Calculated properties

With rVV10, we obtain for Zr substituting for Sb (site 2 of 2) in hexagonal GeSb4Te7 (P-3m1) (1 in 16) a calculated largest energy gap near the Fermi level of 0.374 eV and a calculated E_gap (HOMO-LUMO) of 0.000 eV. In experiments on GeSb4Te7 (amorphous), the optical gap is 0.5 eV (film, optical transmission).
Calculations on a P substitutional on O (P_{O}) (site 1 of 4) in La2TaNbO8 (P2, no. 3) (12.5% P doping) with DD-r2SCANH yield a calculated largest energy gap near the Fermi level of 2.225 eV, a calculated E_gap (HOMO-LUMO) of 2.225 eV, a net μ_spin per cell of 1 μ_B and a largest atomic spin magnetic moment of 0.316 μ_B.
With HSE, we obtain for Ti substituting for In in MgAg2InF7 (Imma) (1 in 4) a calculated largest energy gap near the Fermi level of 2.543 eV, a calculated E_gap (HOMO-LUMO) of 0.922 eV, a net μ_spin per cell of 1 μ_B and a largest atomic spin magnetic moment of 0.772 μ_B.
Calculations on a neutral Ge vacancy (next to 1 S and 5 Te) in Ge6SSeTe4 (P1) (24-atom cell) with HSE yield a calculated largest energy gap near the Fermi level of 1.000 eV and a calculated E_gap (HOMO-LUMO) of 0.000 eV.